Calculated properties

[DFT (r2SCAN)] US₂O₉ (space group P1̄): electronic permittivity by r2SCAN = 2.89
[r2SCAN with the coupling to phonons] Ti₆Si₂B (space group P6̄2m): Sommerfeld coefficient γ in r2SCAN, with any correction for spin-orbit coupling = 12.41 mJ/(mol K²)
[anisotropic Eliashberg theory in r2SCAN] titanium niobium carbide (Ti₃NbC) (space group C2/m): superconducting temperature by anisotropic Eliashberg theory in r2SCAN, with any correction for spin-orbit coupling = 4.7 K
[Meep, on r2SCAN] Co3S8 (space group R-3): wire-grid extinction ratio at 193 nm = 23.3 dB, wire-grid transmittance at 193 nm = 29 %
[DFT (r2SCAN)] holmium aluminum silicide (Ho₂Al₃Si₂) (space group C2/m), (1 1 1)-oriented surface: work function = 4.18 eV
[r2SCAN+U] strontium iron molybdenum oxide (Sr₃Fe₂MoO₉) (space group P3̄c1), temperature: 300 (remark: without scattering by spins): lattice thermal conductivity in its best direction at 300 K by the Boltzmann equation in r2SCAN+U = 2.12 W/(m K), mean lattice thermal conductivity with one isotope of each element at 300 K by the Boltzmann equation in r2SCAN+U = 1.91 W/(m K), lattice thermal conductivity along a at 300 K by the Boltzmann equation in r2SCAN+U = 1.78 W/(m K), lattice thermal conductivity along b at 300 K by the Boltzmann equation in r2SCAN+U = 1.78 W/(m K), lattice thermal conductivity along c at 300 K by the Boltzmann equation in r2SCAN+U = 2.12 W/(m K)
[DFT (r2SCAN)] dysprosium cobalt silicide (DyCo₃Si₂) (space group Imma): bulk modulus = 185 GPa
[DFT (r2SCAN)] La₅CoPb₃ intermetallic (space group P6₃/mcm): net magnetic moment = 0.00 μB per atom
[optB86b-vdW] ZrOTe (space group P4/nmm): net magnetic moment = 0.00 μB per atom
[DFT (r2SCAN)] NaMgBO₃ (space group C2/c): formation energy = -2.62 eV per atom
[DFT (r2SCAN)] MoRu₃ intermetallic (space group P6₃/mmc): calculated band gap = 0.00 eV
[DFT (r2SCAN)] (3 1 2) Ti₅GeSi₂ surface (space group Cmcm): surface energy = 2.09 J/m²
[DFT (r2SCAN)] yttrium hafnium boride (YHf₂B₆) (space group P6/mmm): density = 8.93 g/cm³, energy above competing phases = -5 meV/atom, cohesive energy = 6.95 eV/atom, states at Fermi level = 0.15 per eV per atom
[DFT (r2SCAN)] Y₂(CN₂)₃ (space group R3̄c): highest vibration at Γ, without the longitudinal shift = 2257 cm⁻¹, strongest Raman line between 700 and 1400 cm⁻¹ = 1366 cm⁻¹, scattering efficiency of the strongest Raman line between 700 and 1400 cm⁻¹ = 111.0 10⁻⁹ per cm and steradian, share of the strongest Raman line between 700 and 1400 cm⁻¹ in the spectrum's area = 11 %, scattering efficiency of all the Raman lines between 700 and 1400 cm⁻¹, longitudinal ones aside = 135.5 10⁻⁹ per cm and steradian
[DFT (r2SCAN)] ZnAl2Se4 (space group Fd-3m), (311) surface: surface energy = 0.49 J/m²
[DFT (r2SCAN)] Zn2TeS (space group I-42d): bulk modulus = 62 GPa
[r2SCAN+rVV10] CdZn₄Se₄S (space group R3m): net magnetic moment = 0.00 μB per atom
[DFT (r2SCAN)] lead rhodium telluride (PbRhTe) (space group P2₁/c): shear modulus = 48 GPa, Young's modulus = 121 GPa
[DFT (r2SCAN)] Mn₂Pd₅Cu intermetallic (space group Cmmm), (0 1 0)-oriented surface: surface energy = 1.74 J/m²
[DFT (r2SCAN)] Ba₃Au₂Sn₃ intermetallic (space group Cmcm): bulk modulus = 37 GPa
[DFT (r2SCAN)] SrAg₄Cd intermetallic (space group Cmmm): root-mean-square Fermi velocity = 9.24 10⁵ m/s, plasma frequency along a = 5.06 eV, plasma frequency along b = 5.61 eV, plasma frequency along c = 7.61 eV
[hybrid DFT (HSE06)] Si₂BP (space group P4̄m2): net magnetic moment = 0.00 μB per atom
[DFT (r2SCAN)] CaCu₆In₆ intermetallic (space group Immm), (1 0 0)-oriented surface: work function = 4.04 eV
[harmonic phonons in HSE06 (as a correction to r2SCAN's)] lithium scandium sulfide (LiScS₂) (space group R3̄m), element: Li: root-mean-square displacement of Li along one axis at 0 K by HSE06 = 0.1088 Å, root-mean-square displacement of Li along one axis at 298 K by HSE06 = 0.167 Å
[r2SCAN with the gap of HSE06, with independent particles] half-Heusler YNiSb: film's extinction coefficient k at 193 nm = 2.55, film's refractive index n at 193 nm = 1.68, thickness for an optical density of 3 at 193 nm = 42 nm
[DFT (r2SCAN)] Mo2GaC MAX phase (space group P63/mmc): shear modulus = 101 GPa, Young's modulus = 261 GPa
[DFT (r2SCAN)] BaAu9Zn3 (space group C2/m): volume = 18.7 Å³ per atom
[DFT (r2SCAN)] (1 0 0) Gd₂AsO₅ surface (space group P1̄): ionization potential = 6.22 eV
[hybrid DFT (HSE06)] SrGe(PO₄)₂ (space group C2/m): calculated band gap = 6.43 eV
[DFT (r2SCAN)] Sr₂PdCu intermetallic (space group P2₁/m): net magnetic moment = 0.00 μB per atom
[Ziman's formula (on r2SCAN's electron-phonon coupling, with PBEsol's spin-orbit correction)] BaIrIn4 (space group Pmma): rise of the phonon-limited resistivity with temperature at 300 K in r2SCAN, with any correction for spin-orbit coupling = 0.344 % per K
[r2SCAN+rVV10] Hf4C3Sb (space group P63/mmc): volume = 14.7 Å³ per atom